DFT results

Formula; System; Functional; Remark; Core-level O 1s binding-energy shift (relative to its element's mean in the defect-free film) [eV]
low-density a-InGaZnO4 model with ρ = 5.24 g·cm⁻³; "O atom (neighbours Ga at 1.80 Å (which has 4 O), Zn at 1.96 Å (2 O), In at 2.07 Å (6 O); 2.76 Å from the defect) at an O vacancy with one H 2.4 Å away (charge -1; as H on metal; the missing O was bonded to 1 Ga and 2 Zn; the metals nearest to the vacant site are Zn at 1.5 Å, Ga at 1.6 Å, Zn at 1.6 Å, Zn at 3.5 Å and Ga at 3.6 Å)"; r2SCAN ΔSCF; "not checked against measurements; a learned potential made the glass; metals trap two of the electrons, and in HSE06 such forms are almost never as stable as charge +1; without the cell's charged background, about 0.2 eV higher per unit of positive charge"; -0.46